r²SCAN gives PbO2 (P-1, no. 2) an E_form of -0.89 eV atom⁻¹. Experimentally, PbO2 (P42/mnm) has a formation enthalpy of -65 kcal/mol (291 K).
r2SCAN+D4 predicts that Li14Pt5B10C10 (R-3m, no. 166) has an E_form of -0.45 eV atom⁻¹.
r²SCAN predicts that BaF2 (P-62m) has an E_form of -4.16 eV atom⁻¹. When BaF2 (Fm-3m) is measured, the formation enthalpy is -1200 kJ/mol (298 K).
r²SCAN predicts that TiO2-OI (Pbca, no. 61) has an E_form of -3.27 eV atom⁻¹. As measured, it has a formation enthalpy of -941.8 kJ/mol (brookite, 298 K).
r²SCAN gives Tl3TaO4 (Imm2, no. 44) an E_form of -1.77 eV atom⁻¹.
r²SCAN predicts that Ba3In3SnB4N4 (P3m1, no. 156) has an E_form of -0.98 eV atom⁻¹.
r²SCAN gives CuAlP2Se6 (R3) an E_form of -0.37 eV atom⁻¹.
r2SCAN+rVV10 predicts that TlScTe2 (R-3m, no. 166) has an E_form of -1.08 eV atom⁻¹.
r²SCAN predicts that YMgAu2Sn2 (P-4m2, no. 115) has an E_form of -0.68 eV atom⁻¹.
r²SCAN gives (NH4)3KSn4F12 (P1, no. 1) an E_form of -1.61 eV atom⁻¹.
r²SCAN predicts that Mn10RhPd33I2 (Amm2) has an E_form of -0.32 eV atom⁻¹.
r²SCAN gives NaY11C6 (Cm, no. 8) an E_form of -0.31 eV atom⁻¹.